DFT results

LDA gives HfZrTiSe6 (space group Cm) (remark: doubtful: it includes the strain energy of another functional's geometry) an E_f of -1.25 eV atom⁻¹.
r2SCAN+rVV10 gives Co3 Cu1 Ti4 (space group Pmmm) (remark: doubtful) an E_f of -0.33 eV atom⁻¹.
HSE06 predicts that Cu2Ir (space group Cmcm) (remark: doubtful: it includes the strain energy of another functional's geometry) has an E_f of 0.18 eV atom⁻¹.
AM05 predicts that Hf2 Ir3 Sc1 (space group P4/mmm) has an E_f of -0.92 eV atom⁻¹.
optPBE-vdW gives CdMgPt2Al (space group I-4m2) an E_f of -0.63 eV atom⁻¹.
PET-OMat-S (machine-learned potential) predicts that Ag2 Mg1 Si1 Te4 (space group I-4) has an E_f of -0.29 eV atom⁻¹.
HSE06 gives CaAl2Si2O8 (space group P-3) an E_f of -3.12 eV atom⁻¹. In the lab, CaAl2Si2O8 (hexagonal) shows a formation enthalpy of -4222.6 kJ/mol (298.15 K).
PBEsol predicts that K2 Se1 Sn1 Te1 (space group P21/m) has an E_f of -0.82 eV atom⁻¹.
r2SCAN+rVV10 gives Pt3 Sr1 Zn2 (space group P6/mmm) (remark: doubtful: it includes the strain energy of another functional's geometry) an E_f of -0.81 eV atom⁻¹.
PET-MAD-S 1.6+D3(BJ) (machine-learned potential) predicts that Li1 Nb1 Rh1 Tl1 (space group F-43m) has an E_f of -0.17 eV atom⁻¹.
LDA predicts that K2 O2 Zn1 (space group I4/mmm) has an E_f of -1.53 eV atom⁻¹.
HSE06 gives RuZn2Al6 (space group P-62m) an E_f of -0.23 eV atom⁻¹.